First-principles data

Ba2CuP2 (space group C2/m, monoclinic) by r2SCAN+rVV10 → ε_2 at 3 eV excluding the intraband (Drude) term 10, ε_2 at 5 eV excluding the intraband (Drude) term 7.4
LaMgAu4Sn2 (space group R-3m) by r²SCAN → 5s-projected electron count per Sn site in the occupied bands 1.6, occupied Sn 5s band center relative to the Fermi level -7.61 eV, 5p-projected electron count per Sn site in the occupied bands 3.1, occupied Sn 5p band center relative to the Fermi level -3.35 eV
C16H22O10Pb2 (space group P-1, triclinic) by r2SCAN+rVV10 shifted to the HSE06 gap → threshold energy for direct absorption of 1 per micrometer 4.55 eV, calculated offset of the absorption onset above the band gap 0.02 eV, threshold energy for direct absorption of 10 per micrometer 4.61 eV, linear absorption coefficient (direct transitions, 589 nm) 0.00 per μm, ideal solar conversion efficiency of a 0.5 micron thick PV cell without phonon-assisted absorption 0.0 %
La2ScPd4Si3 (space group P-4m2, tetragonal) by r²SCAN → L* value 73, color coordinate a* -1, yellowness (b*) 4, chroma C* 4
CsCaTbBr6 (space group P-31c, trigonal) by r2SCAN+rVV10 → energy separation ΔE to the next valence band 0.00 eV
Ag7AlF12 (space group P-1, triclinic) by r2SCAN shifted to the HSE06 gap → 589 nm refractive index along an indicatrix axis inclined at 38° to a 1.22, principal refractive index at 589 nm (26° from b) 1.13, refractive index at 589 nm at 17° to the c axis 1.66
Ba3Mg4Si4 (space group Immm, orthorhombic) by r²SCAN → real part of the relative permittivity at 633 nm 19, imaginary part of the dielectric function at 633 nm 22
MgPd6Al8 (space group R-3) by r²SCAN → C15 -5.4 GPa
ZrAu2Zn (space group Pmmn, orthorhombic) by r²SCAN → average Bader charge of Zr 1.80 e, average Bader charge of Au -1.07 e, average Bader charge of Zn 0.35 e
Rb2KBP2 (space group C2/c, monoclinic) by HSE06 → calculated E_g^dir 2.49 eV, calculated E_g^SOC 2.36 eV
Rb3Na2AuP2 (space group P63/mmc, hexagonal) by r2SCAN+rVV10 → d_NN(Au–P) 2.38 Å, d_NN(Rb–Au) 3.12 Å, d_NN(Na–P) 3.15 Å, d_NN(Rb–P) 3.45 Å
Ca2Ag2F7 (space group C2/m, monoclinic) by r²SCAN → n-type DOS effective mass 9.7 m₀, effective density of states at the conduction band edge at 300 K 7.6e+20 cm^-3, spacing of the two lowest conduction bands in the spin channel of the CBM 2.87 eV, absolute energy difference between the majority- and minority-spin conduction band edges 2.68 eV, m_h* 11 m₀, density of states effective mass of holes 6.9 m₀